DFT results

With r2SCAN+U, we obtain for FeVMoO<sub>7</sub> [P-1, No. 2] a magnetic moment per atom of 0.00 Bohr magnetons per atom. Calculations on Cu<sub>15</sub>Zn<sub>4</sub>Si [P4/mmm, No. 123] with r2SCAN yield a Cu 3d PDOS per atom integrated over occupied states of 9.8, a DOS-weighted average of E − E<sub>F</sub> over occupied Cu 3d states of -3.32 eV, a Zn 3d PDOS per atom integrated over occupied states of 10, a DOS-weighted average of E − E<sub>F</sub> over occupied Zn 3d states of -7.74 eV, a Si 3p PDOS per atom integrated over occupied states of 3.5 and a DOS-weighted average of E − E<sub>F</sub> over occupied Si 3p states of -4.44 eV.